orthorhombic Pd₆Ge₂Te (Pnma, no. 62), (011)-oriented surface / r²SCAN / adsorption energy of intact H₂ (r²SCAN) -0.30 eV
cubic Mg₃Pd₂₀Si₆ (F4̄3m, no. 216), (111)-oriented surface / r²SCAN / adsorption energy of intact H₂ (r²SCAN) -0.37 eV
triclinic Y₂MgNSe₂F (P1̄, no. 2), (201)-oriented surface / r²SCAN / adsorption energy of intact H₂ (r²SCAN) -0.16 eV
monoclinic KCr₃Ir₂S₈ (C2/m, no. 12), (201̄)-oriented surface / r²SCAN / adsorption energy of intact H₂ (r²SCAN) -0.17 eV
β-Li₃TaO₄, (010)-oriented surface / r²SCAN / adsorption energy of intact H₂ (r²SCAN) -0.07 eV
Ac5InAs4 (Cmcm), (010) surface / r²SCAN / adsorption energy of intact H₂ (r²SCAN) -0.11 eV
LiTi₂O₄ spinel, (100)-oriented surface / r²SCAN / adsorption energy of intact H₂ (r²SCAN) -0.13 eV
ZnTaNbO6 (Cm), (010) surface / r²SCAN / adsorption energy of intact H₂ (r²SCAN) -0.20 eV
Cs2Ir5O10 (P-1), (001) surface / r²SCAN / adsorption energy of intact H₂ (r²SCAN) -0.11 eV
rhombohedral CaLaPTe (R3m, no. 160), (112̄0)-oriented surface / r²SCAN / adsorption energy of intact H₂ (r²SCAN) -0.17 eV
hexagonal Pd₆Ge₂S (P6̄2m, no. 189), (0001)-oriented surface / r²SCAN / adsorption energy of intact H₂ (r²SCAN) -0.37 eV
orthorhombic MoAlSi (Fdd2, no. 43), (010)-oriented surface / r²SCAN / adsorption energy of intact H₂ (r²SCAN) -0.78 eV
monoclinic RbRa₂₇In₂₄OSe₁₉ (Cm, no. 8), (001)-oriented surface / r²SCAN / adsorption energy of intact H₂ (r²SCAN) -0.09 eV
tetragonal HfNi₁₅Cu₁₄H₁₆ (P4, no. 75), (001)-oriented surface / r²SCAN / adsorption energy of intact H₂ (r²SCAN) -0.30 eV
tetragonal Rh₇PdZn₆Te (P4mm, no. 99), (001)-oriented surface / r²SCAN / adsorption energy of intact H₂ (r²SCAN) -0.53 eV
tetragonal CaPdAs (I4₁md, no. 109), (112)-oriented surface / r²SCAN / adsorption energy of intact H₂ (r²SCAN) -0.10 eV
orthorhombic MoGaAl (Cmcm, no. 63), (010)-oriented surface / r²SCAN / adsorption energy of intact H₂ (r²SCAN) -0.66 eV
tetragonal Ti₆V₄Fe₃Ir₃Bi₂ (I4̄m2, no. 119), (001)-oriented surface / r²SCAN / adsorption energy of intact H₂ (r²SCAN) -0.24 eV
cubic Zr₃₂C₃₁ (Pm3̄m, no. 221), (100)-oriented surface / r²SCAN / adsorption energy of intact H₂ (r²SCAN) -0.16 eV
Mg2PN3 (Cmc21), (100) surface / r²SCAN / adsorption energy of intact H₂ (r²SCAN) -0.13 eV
cubic CaTh₃CN₃ (Pm3̄m, no. 221), (100)-oriented surface / r²SCAN / adsorption energy of intact H₂ (r²SCAN) -0.08 eV
marcasite-type RuP₂, (101)-oriented surface / r²SCAN / adsorption energy of intact H₂ (r²SCAN) -0.51 eV
rhombohedral RhTi₃Se₆ (R3̄, no. 148), (0001)-oriented surface / r²SCAN / adsorption energy of intact H₂ (r²SCAN) -0.37 eV
tetragonal ordered Mg₀.₅Hg₀.₂₅Cd₀.₂₅S (I4̄2m, no. 121), (102)-oriented surface / r²SCAN / adsorption energy of intact H₂ (r²SCAN) -0.14 eV
rhombohedral Pd₂Nb₅Mo₂N₆ (R3m, no. 160), (0001)-oriented surface / r²SCAN / adsorption energy of intact H₂ (r²SCAN) -0.31 eV
In2W3O12 (Pbcn), (100) surface / r²SCAN / adsorption energy of intact H₂ (r²SCAN) -0.17 eV
Sr5LaV2O7N3 (P-1), (101) surface / r²SCAN / adsorption energy of intact H₂ (r²SCAN) -0.14 eV
tetragonal SrCu₉Al₄ (I4/mcm, no. 140), (001)-oriented surface / r²SCAN / adsorption energy of intact H₂ (r²SCAN) -0.08 eV
Ba5W4O15 (P-3m1), (0001) surface / r²SCAN / adsorption energy of intact H₂ (r²SCAN) -0.07 eV
rhombohedral KMo₆S₈ (R3̄, no. 148), (101̄1)-oriented surface / r²SCAN / adsorption energy of intact H₂ (r²SCAN) -0.32 eV
Sc3GeS2 (I4/mmm), (001) surface / r²SCAN / adsorption energy of intact H₂ (r²SCAN) -0.12 eV
Chevrel-phase Mo₃Te₄, (101̄1)-oriented surface / r²SCAN / adsorption energy of intact H₂ (r²SCAN) -0.45 eV